DFT results

O5 Sb1 Ta1 (space group P2/m) / MACE-MPA-0 (machine-learned potential) / bulk modulus B 176 GPa
Na (space group Im-3m) / PET-MAD-S 1.6 (machine-learned potential) / bulk modulus B 9 GPa [measured: bulk modulus = 6.8 GPa (isothermal)]
Br1 Cl2 Cs1 Ge1 (space group P4/mmm) / DFT (PBEsol) / bulk modulus B 29 GPa
Cu2 Ga1 In1 O4 (space group P2/m) / DFT (PBE) / bulk modulus B 132 GPa
Al1 N3 Sc1 Y1 (space group P3m1) / PET-OMAD-S (machine-learned potential) / bulk modulus B 196 GPa
CoPtGe2Si2 (space group R-3m) / SevenNet-l3i5 (machine-learned potential) / bulk modulus B 119 GPa
Na2TaNbO6 (space group R3) / DFT (PBE) / bulk modulus B 112 GPa
Co6 Ge6 Ta1 (space group P6/mmm) / MACE-MPA-0 (machine-learned potential) / bulk modulus B 196 GPa
Co2 Pd1 Pt1 (space group C2/m) / SevenNet-0 (machine-learned potential) / bulk modulus B 184 GPa
platinum / DFT (PBEsol) (remark: doubtful) / bulk modulus B 293 GPa [measured: bulk modulus = 278.3 GPa (fcc)]
Cd1 Hg3 S2 Se2 (space group P3m1) / Stillinger-Weber (force field) / bulk modulus B 58 GPa
ZrWC2 (space group P4/mmm) / DFT-LDA / bulk modulus B 323 GPa